compound  symmetry  system  theory  remark  result
the reaction (CH3)2NNH2* → CH3N(CH2)NH2* + H* on Mo(110) precovered with 2.9 (CH3)3CN per nm²  -  1.75 nm² cell  rev-vdW-DF2  this method missed its lab check on clean surfaces' barriers; any barrier to entering the layer is left out  energy of the transition state relative to the gas-phase reactant -0.11 eV
amorphous In-Ga-Zn oxide (In:Ga:Zn = 5:1:6)  -  O atom (bonded to 1 In and 3 Zn; 2.86 Å from the defect) at an O vacancy (charge 0; the missing O was bonded to 2 In and 2 Zn; nearest metals In at 1.7 Å, Zn at 1.7 Å, In at 2.4 Å, Zn at 2.7 Å and Zn at 3.1 Å)  r²SCAN  not checked against measurements; a learned potential made the glass; with the core hole its sign may differ  initial-state O 1s binding-energy shift (relative to its element's mean in the defect-free film) 0.05 eV; initial-state O 1s binding-energy shift (relative to the same atom without the defect) 0.12 eV
a-SiO2 (4.1 Si-CH3/nm²)  -  O atom (in C12H28HfO4; bonded to C and Hf; one of 3 alike) of reacted Hf(OiPr)4 (split into C9H21HfO3 (on O) and C3H7O (on Si)), adsorbed at a surface density of 0.34 × 10¹⁴ per cm²  r2SCAN on r2SCAN+rVV10 geometries  one small patch, and a learned potential made the glass; other products may be lower  Bader charge of O (ground state) -1.24 e; Bader charge of O (with the core hole, counting its charge) -0.72 e; adsorbate's gain of Bader electrons with the core hole (which overstates the charge transfer) 0.11; range of the initial-state O 1s shifts over the like atoms (highest less lowest) 0.20 eV
amorphous InGaZnO4 surface with OH at an areal density of 6.9 nm⁻²  -  O atom (in C8H19N2OW; bonded to H and W; accepting an H bond from O) of the adsorbed product of the step O-W(NtBu)2(NMe2)* + H2O → O-W(NtBu)2(OH)* + HNMe2 (earlier: W(NtBu)2(NMe2)2 binds at O-H and loses NMe2 as HNMe2), adsorbed at a surface density of 0.86 × 10¹⁴ per cm²  HSE06 ΔSCF on r2SCAN+rVV10 geometries  its lab check passed, but had no case like this; one small patch, and a learned potential made the glass; the surface is metastable, as it has a lower form; the product may have lower forms  core-level O 1s binding energy (from the vacuum level of the adsorbate-free surface, calibrated to one measured line) 536.61 eV; core-level O 1s binding-energy shift (relative to the substrate's own line) 2.08 eV
Ta2AlC  P63/mmc  F migration by the interstitial mechanism, at the highest saddle for diffusion within the (001) plane, F next to 2 Al and 1 Ta  r²SCAN  -  shortest F-Al distance 1.91 Å; shortest F-Ta distance 2.20 Å; distance of F from the nearest ideal Al site 1.66 Å; length of F's hop 2.00 Å
bare Pt(111)  -  band of the antisymmetric Ru-O stretch of O bonded to Pt and Ru (one mode per cell) at the reacting site after the step RuO4 → RuO3* + O*, 1.1 nm² cell  GGA-PBEsol  the product may have lower forms  mean length of the stretching bonds 1.779 Å
atomic Si adsorbed on Si-terminated TaSi2(10-12) precovered with 11.8 Si per nm²  -  surface cell area 1.53 nm²  rev-vdW-DF2  the surface itself rearranges  shortest bond from adsorbate Si to surface Si 2.37 Å
iridium monosilicide  Pnma, #62  vacancy-assisted silver migration, Ir-site species + V_Ir pair, cell setting with b < a < c  r²SCAN  not checked against measurements  solute-vacancy binding energy (positive if they attract) 0.06 eV
hexagonal La2O3  P-3m1  Ge on La's site next to N on O's site, charge +3, spin 1/2, on the O site with 4 La at a mean 2.39 Å, about C1 symmetry, nucleus: La with 6 O at 2.29 to 2.76 Å and 1 N at 2.71 Å, 2.71 Å from the atom with the most spin  DD-PBE0 on HSE06 geometries  -  net spin on the atom (in its Voronoi cell) 0.004 electrons
Me-amd adsorbed on Co/Si-terminated CoSi2(110)  -  Me-amd: N,N'-dimethylacetamidinate  rev-vdW-DF2  -  shortest bond from adsorbate N to surface Co 1.95 Å; shortest bond from adsorbate N to surface Si 1.83 Å; longest C-N bond length within the adsorbate 1.47 Å; C-C bond length within the adsorbate 1.51 Å
the reaction Ir(EtCp)(cod)* → Ir(cyclo[CCH2CH2CHCHCH2CH2CH])(EtCp)* + H* on Ir(211) precovered with 7.7 NH per nm²  -  1.82 nm² cell, cod: 1,5-cyclooctadiene  optB88-vdW//rev-vdW-DF2  the same calculation in rev-vdW-DF2 missed its lab check on clean surfaces' barriers; an adsorbed state may be short-lived  activation barrier from the adsorbed reactant 1.04 eV
reaction Rh(cod)(Cp)* + O* → Rh(Cp)* + cyclo[CH(O)CH2CH2CHCHCH2CH2CH]* on Rh(100)  -  cod: 1,5-cyclooctadiene  RPBE//rev-vdW-DF2  this method puts whole depositions too far uphill  reaction energy (each species adsorbed separately) -0.55 eV
Fe_In + H near the interface of amorphous HfO2 on amorphous In2O3  -  at a depth of 3.0 Å in amorphous In2O3 from interface 1  HSE  one site in one model  net spin moment (charge state +3) 5 μB; largest Hirshfeld spin of one atom, on Fe (charge state +3) 4.18 μB
aqueous H3PO4 etching of the Hf–O bond of Hf(OH)3-OTi(OH)3 (cluster model of doped/mixed HfO2)  -  3 addl. explicit H2O, 1 M etchant, alt. path (not lowest found), ligand association at the metal first  r2SCAN-D4/SMD//B3LYP-D4  this method missed its lab check; the metal has fewer neighbors than in many solids, so may react far more easily than its film; the metal may hold too few waters; ωB97M-V's barriers on metals are below measured ones; forms with a further bridge, which can be much lower, were left out  Gibbs energy barrier at 25 °C (largest rise from the reactants or any minimum reached first) 66.4 kJ/mol
Ge interstitial in a-SiBCN with 8% H  -  lowest-energy site per supercell, averaged over supercells  r²SCAN  not checked against measurements; the glass is a bond-switching model; the guest binds to a flaw of the glass in some cells; a charge between them is left out, as it didn't stay on the guest  transition level above valence band (+2/0) 0.64 eV
Al(N(CH3)2)3 + Si2H6 → Al(N(CH3)2)2(SiH3) + SiH3N(CH3)2 (silylation, gas phase)  -  -  r2SCAN-D4//ωB97X-D3(BJ)  not checked against measurements  reaction enthalpy at 298 K 29.7 kJ/mol
an extra Zr atom in amorphous ZrB2  -  relaxed from the largest voids, mean over sites  RPBE on r2SCAN geometries  the same calculation in r2SCAN missed its lab check; a learned potential made the glass; the glass settled further at some sites; single hops understate the barrier to diffusion  barrier of the easiest single hop 2.38 eV; solution energy at the easiest hop's saddle (against bulk Zr) 2.95 eV
niobium diboride  P6/mmm, #191  one H atom captured by the B monovacancy, H in 1-fold B coordination  PBEsol on rescaled r2SCAN geometries  not checked against measurements; the real crystal is probably full of vacancies, unlike this ideal one  binding energy of interstitial H to the vacancy (positive if they attract, without zero-point energy) 1.53 eV; binding energy of interstitial H to the vacancy (positive if they attract, with zero-point energy from r2SCAN) 1.55 eV
bare GaN(10-10) surface  -  ordered monolayer of the thiol C7H8S (R-SH → RS* + H*, R = benzyl, H* on a surface anion), 4.06 × 10¹⁴ molecules/cm², 2 per cell  r2SCAN+rVV10 on rev-vdW-DF2 geometries  not checked against measurements  reaction energy per molecule (from the uncoated surface and the gas, negative if favourable) -3.30 eV
amorphous SiO2 film on amorphous InGaZnO4  -  Ga atom (bonded to 4 O at 1.81 to 1.97 Å; 2.7 Å from the defect's centre; 3.0 Å into the amorphous InGaZnO4 from the interface) at an O vacancy with added Cl (charge +1; 2.5 Å into the amorphous InGaZnO4 from the interface) in a stack  HSE06 ΔSCF  atoms' shifts narrowly missed their lab check; one small model of the interface; includes a wider rearrangement of the stack  core-level Ga 2p binding-energy shift (relative to the mean line inside the amorphous InGaZnO4 without the defect) 0.31 eV
amorphous indium zinc oxide with an atomic In:Zn ratio of 1:3  -  O atom (bonded to 3 In and 1 Zn; 3.02 Å from the defect) at interstitial H (charge -1; as H on metal; nearest metals Zn at 1.7 Å, In at 1.9 Å, Zn at 2.2 Å, In at 2.5 Å and Zn at 2.9 Å)  r²SCAN  such values missed their lab check; a learned potential made the glass; usually not the lowest form at this charge  quadrupole coupling C_Q of ¹⁷O 2.86 MHz; field-gradient asymmetry η 0.82
amorphous gallium zinc oxide with an atomic Ga:Zn ratio of 2:1  -  O atom (bonded to 3 Ga; 3.31 Å from the defect) at an O vacancy (charge +2; the missing O was bonded to 2 Ga and 1 Zn; nearest metals Ga at 2.1 Å, Zn at 2.1 Å, Ga at 2.5 Å, Zn at 2.8 Å and Ga at 3.1 Å)  HSE06 on r2SCAN geometries  such values missed their lab check; a learned potential made the glass; includes a lasting rearrangement of the glass  quadrupole coupling C_Q of ¹⁷O 4.82 MHz
Ni2Al3  P-3m1, #164  Re impurity, Δμ_i ≤ 0 and vacancy E_f ≥ 0 as the only bounds on the rich limits, no limits from other compounds  RPBE on r2SCAN geometries  the same calculation in r2SCAN missed its lab check; this route is in doubt  equilibrium activation energy of diffusion by Al vacancies, from its most stable site (Ni-rich) 2.82 eV; equilibrium activation energy of diffusion by Al vacancies, from its most stable site (Al-rich) 5.59 eV
clean Ge(100)-p(2×2) surface with asymmetric dimers  -  C atom (bonded to H and 2 C, and to Ge of the surface; one of 2 alike) of intact adsorbed Ru(EtCp)2, adsorbed at a surface density of 0.78 × 10¹⁴ per cm²  HSE06 ΔSCF on r2SCAN+rVV10 geometries  its lab check passed, but had no case like this; partly dissociated, with a bond stretched by over 18%  core-level C 1s binding energy (from the vacuum level of the adsorbate-free surface, calibrated to one measured line) 289.16 eV
amorphous indium zinc oxide with an atomic In:Zn ratio of 2:1  -  Zn atom (bonded to 4 O; 2.03 Å from the defect) at an O vacancy (charge +2; the missing O was bonded to 3 In and 1 Zn; nearest metals Zn at 2.0 Å, In at 2.4 Å, In at 2.5 Å, In at 2.6 Å and In at 3.3 Å)  HSE06 on r2SCAN geometries  such values missed their lab check; a learned potential made the glass  quadrupole coupling C_Q of ⁶⁷Zn -21.5 MHz
(110) surface of diamond covered with hydrogen except at the reaction site  -  reaction SiH2(g) → SiH2* (addition to dangling bonds; the Si atom bridges the two sites) at two bonded surface atoms (bare C and bare C), 1.07 nm² surface cell  r2SCAN+rVV10  not checked against measurements; a structure isn't fully relaxed; one of the step's bonds has already formed  adsorption energy before reaction (negative if bound) -2.28 eV
carborundum  P6_3mc, #186  W_Si at the C-core 30° Shockley partial in the basal plane, 4H polytype, Burgers vector 1/3⟨1-100⟩, line along ⟨11-20⟩, glide plane (0001), core structure: glide set, with its core atoms paired along the line, one defect per 12.3 Å of line  HSE06 on r2SCAN geometries  the same calculation in r2SCAN missed its lab check in Si  binding energy to the dislocation (positive if they attract, Fermi level 0.46 eV above the valence band) 0.67 eV; binding energy to the dislocation (positive if they attract, Fermi level 2.39 eV above the valence band) 1.83 eV
a single W adatom on Cu(100) with Zn in a quarter of its top layer  -  -  transition-state theory on r2SCAN+rVV10  not checked against measurements; the adatom is metastable, as it's lower once it enters or rearranges the surface; functionals disagree on its spin; the added element's arrangement is assumed; the prefactor is assumed, and may be tenfold off  rate per path of exchange with a surface atom (25 °C) 1500 s⁻¹; rate per path of exchange with a surface atom (100 °C) 110000 s⁻¹; rate per path of exchange with a surface atom (250 °C) 1.4e+07 s⁻¹; rate per path of exchange with a surface atom (400 °C) 2.1e+08 s⁻¹
elemental silicon  Fd-3m, #227  Cd substituting for Si at the 90° Shockley partial, Burgers vector 1/6⟨112⟩, line along ⟨110⟩, glide plane (111), core structure: glide set, with the single-period reconstruction, one defect per 15.4 Å of line  r²SCAN  -  distance from Cd to its nearest atom (in the bulk, charge -1) 2.48 Å; Löwdin charge of Cd (in the bulk, charge -1) 1.28 e; Hirshfeld moment of Cd (in the bulk, charge -1) 0.14 μB
reaction in water in which HF, acting with acetic acid, cleaves the Si–O bond of a Si(OSiH3)F2-OSiH3 cluster used to model SiO2  -  associative reaction path, 1 M etchant as a preformed complex, 3 added explicit waters  ωB97M-V/SMD//B3LYP-D4  this method missed its lab check  Gibbs energy of the product complex relative to the separated reactants (25 °C) 23.1 kJ/mol
aqueous oxidation of the Si-P bond of SiH2(OH)-PH2 (a cluster model of phosphorus-doped silicon) by H2O2 with NH3  -  multi-step oxidation pathway, 3 extra explicit waters, 1 mol L⁻¹ pre-associated etchant  r2SCAN-D4/SMD//B3LYP-D4  this method missed its lab check  Gibbs energy of the reactant complex relative to the separated reactants (25 °C) 7.3 kJ/mol; Gibbs energy of the first transition state relative to the separated reactants (Si-O forms, 25 °C) 43.6 kJ/mol; Gibbs energy of the intermediate relative to the separated reactants (adduct, 25 °C) 22.4 kJ/mol; Gibbs energy of the second transition state relative to the separated reactants (P-O forms, Si-P breaks, O-O breaks and H transfer, 25 °C) 18.2 kJ/mol; Gibbs energy of the product complex relative to the separated reactants (25 °C) -364.2 kJ/mol
Si2H6 on EtCp-precovered (1.9 nm⁻²) Co/Si-terminated CoSi(100)  -  surface cell area 1.56 nm²  RPBE//rev-vdW-DF2  the same calculation in rev-vdW-DF2 missed its lab check on clean surfaces; it may split as it lands  adsorption energy (negative if bound) -1.16 eV